r²SCAN molecular dynamics predicts that the recoil ejection of Cl from the surface of initially clean Ru(0001) with 15.9 Cl atoms added per nm² (primary knock-on atom Cl in the topmost position, 1 Cl–Ru bond to the slab, directed along the normal toward vacuum, 0.76 nm² cell, 0 K) (remark: this method missed its lab check on differences between elements' cohesive energies; may be off, as the trajectory didn't conserve energy well) has a threshold recoil energy of 3.41 eV and a minimum recoil energy for ejection over the removal energy at frozen geometry of 1.26.

r²SCAN molecular dynamics gives the recoil ejection of Al from the surface of bare a-Al2O3 (aluminum at a depth of 1.23 Å from the slab's highest atom, attached through 4 Al–O bonds, recoiling perpendicularly outward, 0 K, 1.11 nm² cell) (remark: not checked against measurements; it probably comes clear as an ion, and the cost of making it neutral is counted; a learned potential made the glass) a threshold recoil energy of 19.1 eV and a minimum recoil energy for ejection over the removal energy at frozen geometry of 1.25.

r²SCAN molecular dynamics predicts that the recoil ejection of N from the surface of GaN(0001) with OH on three in four of the top Ga atoms and H2O on the rest (nitrogen at a depth of 2.95 Å from the slab's highest atom, attached through 4 N–Ga bonds, recoiling perpendicularly outward, 0 K, 1.05 nm² cell) (remark: not checked against measurements) has a threshold recoil energy of 11.6 eV and a minimum recoil energy for ejection over the removal energy at frozen geometry of 1.30.